Relaxed structures from a DFT study of Al on Si's site next to Al on Si's site in SiC (F-43m)

They can include metastable forms and reference structures, such as a clean host or a free molecule. Learned potentials proposed many of the starting structures, and made any amorphous part.

A periodic cell (Al2C128Si126, charge -2), relaxed in DD-r2SCAN (15.3% exact exchange):
256
Lattice="-8.6887 8.6887 8.6887 8.6887 -8.6887 8.6887 8.6887 8.6887 -8.6887" pbc="T T T"
C 7.601 5.417 -5.417
C 5.417 7.601 -5.418
Si 4.34 4.341 -4.341
Si 8.685 4.343 -4.342
Si 6.513 6.515 -4.347
C 3.257 3.258 -3.257
C 7.603 3.254 -3.253
C 11.931 3.274 -3.26
C 5.428 5.429 -3.255
C 9.769 5.435 -3.258
C 3.254 7.604 -3.254
C 7.6 7.603 -3.259
C 5.431 9.774 -3.258
C 3.265 11.939 -3.26
Si 4.336 2.169 -2.168
Si 8.69 2.17 -2.171
Si 2.172 4.345 -2.166
Si 6.515 4.343 -2.171
Si 10.856 4.35 -2.175
Si 4.344 6.518 -2.171
Si 8.686 6.519 -2.175
Si 2.17 8.689 -2.17
Si 6.517 8.688 -2.174
Si 4.348 10.858 -2.173
Si 2.178 13.029 -2.177
C 3.256 1.086 -1.085
C 7.602 1.084 -1.086
C 11.948 1.086 -1.086
C 1.1 3.274 -1.085
C 5.43 3.258 -1.086
C 9.774 3.258 -1.086
C 3.263 5.437 -1.086
C 7.602 5.431 -1.086
C 1.085 7.603 -1.085
C 5.432 7.605 -1.086
C 3.258 9.775 -1.085
C 7.602 9.773 -1.086
C 1.086 11.947 -1.087
Si 4.335 0.001 -0.001
Si 8.691 0 -0.001
Si 2.169 2.175 0.017
Si 6.514 2.17 -0.001
Si 10.868 2.169 -0.004
Si 0.002 4.338 0.003
Si 8.689 4.343 -0.001
Si 4.348 4.35 0.003
Si 2.173 6.516 0.002
Si 6.519 6.519 0.003
Si 4.345 8.69 0.003
Si 2.17 10.864 -0.001
Si 2.166 15.208 -0.02
C 3.256 -1.085 1.085
C 7.602 -1.084 1.084
C 11.934 -1.087 1.1
C 1.146 1.14 1.147
C 5.429 1.087 1.086
C 9.775 1.085 1.085
C 14.12 1.087 1.085
C -1.086 3.274 1.101
C 3.273 3.274 1.089
C 7.602 3.254 1.081
C 11.947 3.258 1.085
C 1.088 5.434 1.089
C 5.435 5.435 1.086
C 9.776 5.429 1.084
C -1.086 7.603 1.085
C 3.258 7.603 1.086
C 7.604 7.603 1.087
C 1.081 9.775 1.081
C 5.43 9.775 1.087
C -1.087 11.947 1.087
C 3.256 11.949 1.083
C 1.084 14.12 1.085
Si 4.338 -2.167 2.167
Si 8.687 -2.171 2.172
Si 2.172 0.019 2.173
Si 6.514 0.001 2.171
Si 10.86 -0.002 2.175
Si 15.205 -0.016 2.164
Si 0.017 2.175 2.17
Si 4.344 2.176 2.176
Si 8.69 2.169 2.168
Si 13.041 2.166 2.164
Si -2.167 4.345 2.173
Si 2.176 4.347 2.177
Si 6.519 4.343 2.17
Si 10.864 4.341 2.169
Si 0.001 6.516 2.174
Si 4.349 6.521 2.179
Si 8.691 6.515 2.175
Si -2.171 8.689 2.171
Si 2.167 8.692 2.168
Si 6.517 8.69 2.182
Si -0.002 10.864 2.17
Si 4.34 10.865 2.172
Si -2.178 13.029 2.179
Si 2.166 13.04 2.167
Si -0.02 15.208 2.167
C 7.603 5.417 3.245
C 3.242 9.775 3.243
C 3.254 -3.254 3.255
C 7.602 -3.252 3.253
C 11.941 -3.262 3.264
C 1.085 -1.085 3.257
C 5.43 -1.085 3.258
C 9.77 -1.085 3.262
C -1.086 1.086 3.256
C 3.274 1.087 3.274
C 7.602 1.086 3.258
C 11.946 1.086 3.259
C -3.257 3.258 3.258
C 1.088 3.274 3.274
C 5.433 3.26 3.26
C 9.776 3.251 3.252
C -1.086 5.437 3.264
C 3.261 5.435 3.262
C -3.255 7.604 3.255
C 1.085 7.603 3.259
C 5.431 7.603 3.26
C -1.086 9.775 3.259
C -3.261 11.939 3.265
C 1.083 11.949 3.257
Si 8.683 -4.344 4.344
Si 2.166 -2.167 4.338
Si 6.514 -2.173 4.343
Si 10.858 -2.173 4.347
Si -0.001 0.001 4.335
Si 4.348 0.003 4.349
Si 8.686 0 4.346
Si 13.03 -0.002 4.345
Si -2.169 2.169 4.337
Si 2.175 2.176 4.344
Si 6.517 2.175 4.346
Si 10.863 2.17 4.341
Si -4.342 4.341 4.341
Si 8.693 4.341 4.338
Si 0.003 4.35 4.349
Si -2.171 6.518 4.345
Si 6.536 6.52 4.35
Si 10.863 6.512 4.342
Si 0.002 8.69 4.346
Si 4.343 8.707 4.344
Si -2.174 10.858 4.349
Si 2.172 10.865 4.341
Si 6.499 10.864 4.347
Si 4.339 13.036 4.34
Si 4.349 4.351 4.35
Si 2.178 6.521 4.35
Si 8.688 8.673 4.353
C 7.601 -5.415 5.416
C 5.427 -3.254 5.428
C 9.774 -3.256 5.431
C 3.257 -1.085 5.431
C 7.601 -1.086 5.432
C 1.085 1.087 5.43
C 5.435 1.086 5.436
C 9.774 1.087 5.431
C -1.087 3.258 5.43
C 3.259 3.26 5.434
C 7.603 3.258 5.43
C -3.256 5.429 5.429
C 1.085 5.435 5.435
C 5.431 5.432 5.432
C 9.789 5.403 5.416
C 7.656 7.548 5.38
C -5.419 7.601 5.417
C -1.086 7.605 5.432
C 3.259 7.603 5.432
C -3.259 9.774 5.432
C 1.087 9.775 5.431
C 5.369 9.829 5.37
Si 8.671 -6.513 6.534
Si 6.513 -4.35 6.514
Si 4.342 -2.173 6.515
Si 8.687 -2.176 6.518
Si 2.171 0.001 6.514
Si 6.518 0.001 6.518
Si -0.002 2.17 6.515
Si 4.346 2.175 6.518
Si 8.688 2.176 6.517
Si -2.172 4.343 6.516
Si 2.169 4.343 6.52
Si 6.519 4.355 6.52
Si -4.348 6.515 6.514
Si 0.002 6.519 6.519
Si 4.349 6.52 6.537
Si 8.704 6.515 6.5
Si -2.175 8.688 6.517
Si 2.181 8.69 6.518
Al 6.519 8.701 6.52
Si 4.346 10.864 6.5
C 9.825 7.548 7.549
C 7.602 -7.494 7.603
C 5.415 -5.415 7.602
C 3.253 -3.252 7.603
C 7.602 -3.258 7.603
C 1.084 -1.084 7.603
C 5.431 -1.086 7.602
C 3.257 1.086 7.602
C 7.602 1.087 7.603
C -3.254 3.254 7.603
C 1.081 3.254 7.602
C 5.429 3.258 7.604
C -5.418 5.417 7.602
C -1.087 5.431 7.603
C 3.244 5.417 7.604
C 7.602 5.43 7.603
C -3.26 7.603 7.601
C 1.087 7.603 7.604
C 5.38 7.548 7.656
Al 8.685 -8.677 8.686
Si 6.533 -6.513 8.672
Si 4.343 -4.344 8.683
Si 2.171 -2.171 8.688
Si 6.517 -2.176 8.688
Si -0.001 0 8.691
Si 4.345 0 8.687
Si 8.687 0.001 8.687
Si -2.171 2.17 8.691
Si 2.168 2.169 8.69
Si 6.516 2.176 8.689
Si -4.342 4.343 8.686
Si -0.002 4.343 8.69
Si 4.338 4.341 8.694
Si 8.685 4.355 8.686
Si -2.175 6.519 8.686
Si 2.174 6.515 8.692
Si 6.5 6.515 8.705
Si 4.352 8.673 8.688
C 5.43 -3.256 9.775
C 3.262 -1.085 9.771
C 1.084 1.085 9.775
C 5.43 1.087 9.775
C -1.087 3.258 9.775
C 3.251 3.251 9.777
C -3.258 5.435 9.77
C 1.083 5.429 9.777
C 5.416 5.403 9.789
C 7.549 7.548 9.825
Si 4.346 -2.173 10.858
Si 2.174 -0.002 10.86
Si -0.005 2.169 10.869
Si 4.341 2.17 10.864
Si 2.168 4.341 10.864
Si -2.176 4.35 10.857
Si 4.341 6.512 10.863
C 3.263 -3.262 11.942
C 1.099 -1.087 11.935
C -1.087 1.086 11.949
C 3.258 1.086 11.947
C -3.261 3.274 11.932
C 1.084 3.258 11.948
Si 4.345 -0.002 13.031
Si 2.163 2.166 13.042
C 1.084 1.087 14.121
Si 2.163 -0.016 15.206

A periodic cell (Al2C128Si126, charge -1, net moment 1 μB), relaxed in r2SCAN:
256
Lattice="-8.7134 8.7134 8.7134 8.7134 -8.7134 8.7134 8.7134 8.7134 -8.7134" pbc="T T T"
Si 8.691 6.538 -6.528
C 7.621 5.433 -5.429
C 5.429 7.608 -5.413
Si 4.354 4.355 -4.353
Si 8.709 4.353 -4.352
Si 6.529 6.527 -4.346
Si 4.348 8.708 -4.346
C 3.266 3.267 -3.268
C 7.624 3.262 -3.261
C 5.442 5.438 -3.257
C 9.801 5.446 -3.266
C 3.259 7.622 -3.257
C 7.623 7.622 -3.263
C 5.443 9.802 -3.263
C 3.266 11.98 -3.266
Si 4.351 2.176 -2.175
Si 8.714 2.176 -2.175
Si 2.174 4.353 -2.174
Si 6.533 4.352 -2.174
Si 10.891 4.356 -2.18
Si 4.353 6.532 -2.174
Si 8.712 6.535 -2.178
Si 2.172 8.712 -2.174
Si 6.533 8.713 -2.178
Si 4.355 10.891 -2.178
C 3.263 1.091 -1.089
C 7.623 1.089 -1.086
C 11.983 1.087 -1.089
C 5.444 3.265 -1.087
C 9.804 3.266 -1.088
C 3.266 5.446 -1.087
C 7.624 5.444 -1.087
C 1.086 7.623 -1.087
C 5.445 7.624 -1.088
C 3.264 9.804 -1.087
Al -0.01 0.009 0.038
Si 4.348 0.003 0
Si 8.714 0.001 0.001
Si 13.072 -0.004 0.017
Si 2.174 2.182 0.017
Si 6.532 2.177 0.001
Si 10.898 2.176 0
Si 0.002 4.353 0.017
Si 4.357 4.359 0.003
Si 8.714 4.354 0
Si 2.18 6.536 0.003
Si 6.535 6.535 0
Si -0.002 8.711 0.001
Si 4.356 8.715 0
Si 2.175 10.894 0
C 3.261 -1.083 1.091
C 7.622 -1.087 1.088
C 16.277 -1.138 1.147
C 14.11 1.03 1.147
C 1.137 1.149 1.147
C 5.443 1.091 1.09
C 9.803 1.088 1.09
C -1.031 3.316 1.147
C 3.278 3.281 1.092
C 7.624 3.265 1.088
C 11.985 3.262 1.091
C 5.448 5.448 1.088
C 9.804 5.443 1.089
C 1.101 5.457 1.092
C -1.089 7.622 1.09
C 3.269 7.628 1.088
C 7.625 7.624 1.089
C 1.085 9.803 1.088
C 5.444 9.804 1.089
C 3.263 11.983 1.089
C 1.082 14.165 1.091
Si 4.35 -2.172 2.176
Si 8.713 -2.176 2.176
Si 13.066 -2.181 2.186
Si 2.174 0.021 2.186
Si 6.532 0.003 2.177
Si 10.893 -0.003 2.182
Si 15.227 -0.02 2.197
Si 0.019 2.198 2.197
Si 4.354 2.182 2.182
Si 8.714 2.175 2.177
Si 13.072 2.157 2.186
Si -2.158 4.354 2.186
Si 2.18 4.36 2.186
Si 6.534 4.354 2.176
Si 10.896 4.35 2.176
Si 0.002 6.533 2.182
Si 4.356 6.535 2.177
Si 8.714 6.532 2.176
Si -2.177 8.712 2.177
Si 2.175 8.713 2.176
Si 6.533 8.713 2.178
Si -0.004 10.894 2.177
Si 4.352 10.893 2.176
Si -2.183 13.072 2.182
Si 2.171 13.076 2.176
C 3.263 -3.264 3.265
C 7.623 -3.261 3.26
C 11.975 -3.272 3.272
C 1.086 -1.087 3.27
C 5.444 -1.085 3.265
C 9.799 -1.09 3.27
C -1.09 1.089 3.273
C 3.279 1.092 3.284
C 7.623 1.089 3.268
C 11.967 1.087 3.284
C -3.266 3.265 3.27
C 1.104 3.283 3.301
C 5.447 3.269 3.27
C 9.802 3.263 3.265
C 7.624 5.44 3.26
C -1.088 5.459 3.284
C 3.271 5.45 3.272
C -3.264 7.624 3.265
C 1.089 7.627 3.27
C 5.443 7.623 3.262
C -1.09 9.803 3.268
C 3.26 9.803 3.26
C -3.27 11.978 3.27
C 1.083 11.981 3.265
Si 6.532 6.528 4.347
Si 4.348 8.712 4.347
Si 4.353 -4.354 4.354
Si 2.173 -2.174 4.355
Si 6.534 -2.173 4.351
Si 10.889 -2.18 4.361
Si -0.004 0.003 4.355
Si 4.36 0.003 4.362
Si 8.712 0 4.359
Si -2.177 2.176 4.355
Si 2.185 2.184 4.367
Si 6.535 2.179 4.359
Si 10.887 2.175 4.362
Si -4.354 4.352 4.355
Si 0.004 4.364 4.367
Si 4.357 4.358 4.361
Si 8.712 4.351 4.351
Si -2.176 6.539 4.362
Si 2.179 6.537 4.361
Si -4.352 8.713 4.351
Si -0.001 8.714 4.359
Si -2.18 10.891 4.359
Si 2.172 10.892 4.351
C 5.444 -3.256 5.432
C 9.801 -3.268 5.446
C 3.267 -1.088 5.447
C 7.623 -1.09 5.447
C 7.623 3.268 5.447
C -3.268 5.446 5.447
C 5.445 5.446 5.446
C 9.802 5.434 5.432
C 3.267 7.625 5.446
C 7.623 7.607 5.422
C -3.269 9.803 5.447
C 1.088 9.802 5.447
C 5.428 9.802 5.422
C 3.254 11.981 5.432
C 1.09 1.09 5.45
C 5.45 1.089 5.452
C 9.796 1.09 5.452
C -1.09 3.269 5.45
C 3.274 3.27 5.456
C 1.09 5.453 5.456
C -1.091 7.63 5.452
Si 6.53 -4.355 6.527
Si 4.356 -2.179 6.534
Si 8.71 -2.183 6.538
Si 2.178 0 6.536
Si 6.536 -0.002 6.538
Si 0 2.179 6.535
Si 4.36 2.179 6.54
Si 8.71 2.18 6.538
Si -2.179 4.357 6.536
Si 2.18 4.36 6.539
Si 6.536 4.361 6.538
Si 10.89 4.357 6.534
Si -4.358 6.536 6.534
Si 0 6.54 6.54
Si 4.359 6.538 6.539
Si 8.716 6.533 6.527
Si -2.181 8.716 6.538
Si 2.182 8.715 6.538
Si 6.528 8.707 6.509
Si 4.354 10.895 6.527
C 5.402 -5.403 7.558
C 9.802 -5.446 7.622
C 3.263 -3.264 7.623
C 7.625 -3.271 7.625
C 1.088 -1.089 7.625
C 5.447 -1.091 7.625
C -1.09 1.089 7.625
C 3.268 1.088 7.626
C 7.623 1.089 7.627
C -3.269 3.268 7.625
C 1.088 3.268 7.626
C 5.447 3.268 7.627
C 9.8 3.27 7.625
C -5.443 5.442 7.623
C -1.091 5.448 7.626
C 3.267 5.446 7.626
C 7.621 5.449 7.625
C -3.271 7.626 7.625
C 1.089 7.626 7.627
C 5.445 7.624 7.622
Si 4.363 -4.364 8.71
Si 2.178 -2.179 8.715
Si 6.537 -2.186 8.714
Si -0.001 0 8.714
Si 4.358 -0.002 8.713
Si -2.18 2.178 8.714
Si 2.177 2.177 8.713
Si 6.535 2.181 8.715
Si -4.358 4.357 8.715
Si -0.002 4.357 8.713
Si 4.353 4.355 8.716
Si 8.71 4.364 8.714
Si -6.543 6.542 8.71
Si -2.182 6.538 8.713
Si 2.176 6.533 8.716
Si 6.53 6.538 8.73
Al 6.543 -6.544 8.751
C 5.451 -3.273 9.804
C 3.27 -1.092 9.802
C 1.088 1.088 9.802
C 5.447 1.089 9.802
C -1.092 3.268 9.802
C 3.264 3.264 9.801
C 7.622 3.27 9.803
C -3.271 5.449 9.802
C 1.084 5.443 9.801
C 5.432 5.435 9.805
C 3.255 7.611 9.805
Si 4.362 -2.184 10.89
Si 2.18 -0.002 10.89
Si -0.001 2.179 10.891
Si 4.358 2.179 10.889
Si -2.181 4.36 10.89
Si 2.177 4.357 10.89
C 3.27 -3.271 11.978
C 1.091 -1.092 11.976
C -1.09 1.089 11.977
C 3.273 1.089 11.974
C -3.272 3.271 11.976
C 1.09 3.269 11.975
Si 2.18 -2.181 13.067
Si 0.001 -0.002 13.066
Si -2.181 2.18 13.066
Si 2.184 2.18 13.061
Si 0 4.364 13.061
C 3.278 -1.09 14.145
C 1.105 1.089 14.135
C -1.09 3.284 14.135
Si 2.179 -0.004 15.24
Si 0.005 2.184 15.222
C -1.09 1.089 16.189
C 1.131 -1.132 16.271

A periodic cell (Al2C128Si126, charge -2), relaxed in r2SCAN:
256
Lattice="-8.7134 8.7134 8.7134 8.7134 -8.7134 8.7134 8.7134 8.7134 -8.7134" pbc="T T T"
C 7.622 5.432 -5.432
C 5.432 7.623 -5.433
Si 4.353 4.353 -4.353
Si 8.71 4.355 -4.354
Si 6.531 6.533 -4.359
C 3.266 3.267 -3.266
C 7.624 3.263 -3.262
C 11.965 3.283 -3.27
C 5.444 5.444 -3.265
C 9.797 5.451 -3.267
C 3.263 7.625 -3.263
C 7.622 7.625 -3.268
C 5.447 9.801 -3.268
C 3.274 11.973 -3.269
Si 4.349 2.175 -2.174
Si 8.715 2.176 -2.177
Si 2.178 4.357 -2.172
Si 6.533 4.355 -2.177
Si 10.887 4.363 -2.182
Si 4.357 6.537 -2.177
Si 8.71 6.538 -2.181
Si 2.176 8.713 -2.176
Si 6.535 8.713 -2.18
Si 4.36 10.889 -2.18
Si 2.184 13.066 -2.183
C 3.265 1.089 -1.088
C 7.624 1.087 -1.089
C 11.983 1.089 -1.09
C 1.103 3.283 -1.088
C 5.445 3.268 -1.089
C 9.802 3.268 -1.089
C 7.624 5.447 -1.089
C 3.272 5.452 -1.089
C 1.088 7.624 -1.088
C 5.447 7.626 -1.089
C 3.267 9.803 -1.088
C 7.624 9.801 -1.089
C 1.089 11.981 -1.09
Si 4.347 0.001 -0.001
Si 8.715 0 -0.001
Si 2.176 2.181 0.018
Si 6.532 2.176 -0.001
Si 10.899 2.175 -0.004
Si 0.002 4.351 0.003
Si 4.36 4.363 0.004
Si 8.714 4.355 -0.001
Si 2.18 6.535 0.002
Si 6.537 6.538 0.003
Si 4.357 8.714 0.003
Si 2.176 10.895 -0.001
Si 2.172 15.252 -0.02
C 3.265 -1.088 1.088
C 7.623 -1.087 1.088
C 11.968 -1.09 1.103
C 1.149 1.143 1.15
C 5.444 1.09 1.089
C 9.803 1.088 1.088
C 14.16 1.09 1.088
C -1.089 3.283 1.104
C 3.282 3.283 1.092
C 7.623 3.263 1.084
C 11.982 3.267 1.088
C 1.092 5.45 1.092
C 9.804 5.444 1.087
C 5.45 5.451 1.089
C -1.089 7.624 1.088
C 3.267 7.625 1.089
C 7.625 7.625 1.09
C 1.084 9.803 1.084
C 5.445 9.803 1.09
C -1.091 11.981 1.09
C 3.265 11.983 1.086
C 1.087 14.161 1.088
Si 4.35 -2.173 2.173
Si 8.712 -2.177 2.178
Si 2.178 0.019 2.179
Si 6.532 0.001 2.178
Si 10.89 -0.003 2.181
Si 15.248 -0.016 2.17
Si 0.017 2.181 2.176
Si 4.356 2.182 2.182
Si 8.714 2.176 2.174
Si 13.078 2.172 2.17
Si -2.173 4.357 2.179
Si 2.183 4.359 2.183
Si 6.538 4.355 2.176
Si 10.895 4.353 2.175
Si 0.002 6.535 2.18
Si 4.362 6.54 2.185
Si 8.716 6.533 2.181
Si -2.177 8.713 2.177
Si 2.174 8.716 2.174
Si 6.535 8.714 2.188
Si -0.002 10.895 2.177
Si 4.352 10.896 2.179
Si -2.184 13.066 2.185
Si 2.172 13.077 2.173
Si -0.021 15.252 2.173
C 3.264 -3.263 3.264
C 7.624 -3.261 3.263
C 11.975 -3.272 3.273
C 1.088 -1.088 3.266
C 5.445 -1.088 3.267
C 9.798 -1.088 3.272
C -1.089 1.09 3.265
C 3.283 1.09 3.284
C 7.623 1.089 3.267
C 11.981 1.089 3.268
C -3.266 3.267 3.267
C 1.091 3.283 3.283
C 5.448 3.269 3.27
C 9.804 3.26 3.261
C 7.625 5.432 3.254
C -1.089 5.452 3.273
C 3.271 5.45 3.271
C -3.264 7.625 3.264
C 1.089 7.625 3.268
C 5.447 7.625 3.27
C -1.089 9.803 3.268
C 3.251 9.803 3.252
C -3.27 11.973 3.275
C 1.086 11.983 3.266
Si -0.001 0.001 4.348
Si -2.175 2.175 4.349
Si 8.707 -4.356 4.356
Si 2.172 -2.173 4.35
Si 6.533 -2.179 4.355
Si 10.888 -2.18 4.36
Si 4.361 0.003 4.361
Si 8.711 0 4.358
Si 13.067 -0.003 4.358
Si 2.182 2.182 4.357
Si 6.536 2.182 4.359
Si 10.895 2.176 4.354
Si -4.354 4.353 4.353
Si 0.003 4.363 4.361
Si 4.362 4.364 4.363
Si 8.718 4.353 4.351
Si -2.178 6.537 4.357
Si 2.184 6.54 4.363
Si 6.555 6.538 4.363
Si 10.894 6.53 4.354
Si 0.002 8.715 4.358
Si 4.356 8.733 4.357
Si 8.712 8.697 4.365
Si -2.18 10.889 4.361
Si 2.178 10.896 4.353
Si 6.517 10.895 4.359
Si 4.351 13.073 4.352
C 7.623 -5.43 5.431
C 5.442 -3.264 5.443
C 9.802 -3.266 5.446
C 3.267 -1.088 5.446
C 7.623 -1.089 5.447
C 1.089 1.09 5.445
C 9.802 1.09 5.446
C -1.09 3.268 5.446
C 3.269 3.269 5.449
C 7.625 3.267 5.445
C -3.265 5.444 5.444
C 5.447 5.447 5.448
C 9.816 5.419 5.432
C -5.434 7.623 5.433
C -1.089 7.626 5.448
C 3.269 7.625 5.447
C 7.677 7.57 5.396
C -3.269 9.801 5.448
C 1.09 9.803 5.446
C 5.385 9.856 5.386
C 5.45 1.089 5.451
C 1.089 5.451 5.451
Si 6.532 -4.362 6.533
Si 4.354 -2.179 6.533
Si 8.712 -2.182 6.536
Si 2.177 0.001 6.533
Si 6.536 0.001 6.537
Si -0.002 2.176 6.533
Si 4.358 2.182 6.537
Si 8.713 2.183 6.535
Si -2.178 4.355 6.534
Si 2.175 4.355 6.539
Si 6.538 4.367 6.539
Si -4.36 6.533 6.532
Si 0.002 6.538 6.538
Si 8.729 6.534 6.519
Si -2.181 8.713 6.536
Si 2.187 8.714 6.536
Al 6.538 8.726 6.538
Si 4.359 10.895 6.518
Si 8.695 -6.532 6.553
Si 4.362 6.538 6.556
C 7.624 -7.516 7.624
C 5.431 -5.43 7.623
C 3.262 -3.261 7.624
C 7.624 -3.267 7.624
C 1.087 -1.087 7.624
C 5.446 -1.089 7.624
C 3.267 1.089 7.624
C 7.624 1.09 7.624
C -3.263 3.263 7.625
C 1.084 3.263 7.624
C 5.445 3.267 7.625
C -5.433 5.432 7.623
C -1.09 5.447 7.624
C 3.254 5.432 7.626
C 7.624 5.446 7.624
C -3.269 7.625 7.623
C 1.09 7.625 7.626
C 9.852 7.57 7.571
C 5.396 7.57 7.678
Al 8.71 -8.701 8.71
Si 6.552 -6.532 8.696
Si 4.356 -4.356 8.708
Si 2.177 -2.177 8.712
Si 6.536 -2.182 8.712
Si -0.001 0 8.716
Si 4.358 0 8.712
Si 8.711 0.001 8.712
Si -2.178 2.176 8.716
Si 2.174 2.176 8.715
Si 6.534 2.183 8.714
Si -4.355 4.355 8.71
Si -0.002 4.355 8.715
Si 4.35 4.353 8.719
Si 8.709 4.367 8.71
Si -2.182 6.538 8.711
Si 2.181 6.533 8.717
Si 6.518 6.534 8.73
Si 4.365 8.697 8.713
C 5.445 -3.266 9.803
C 3.271 -1.088 9.799
C 1.087 1.088 9.803
C 5.446 1.09 9.802
C -1.09 3.268 9.803
C 3.26 3.26 9.805
C 1.086 5.444 9.805
C 5.431 5.419 9.817
C -3.268 5.451 9.798
C 7.57 7.57 9.853
Si 4.359 -2.18 10.889
Si 2.18 -0.003 10.891
Si -0.005 2.175 10.9
Si 4.353 2.176 10.895
Si -2.182 4.363 10.888
Si 2.174 4.353 10.896
Si 4.354 6.53 10.895
C 3.272 -3.272 11.976
C 1.102 -1.09 11.969
C -1.09 1.089 11.983
C 3.267 1.089 11.981
C -3.271 3.283 11.966
C 1.087 3.267 11.982
Si 4.357 -0.003 13.068
Si 2.169 2.172 13.079
C 1.087 1.09 14.161
Si 2.169 -0.016 15.249
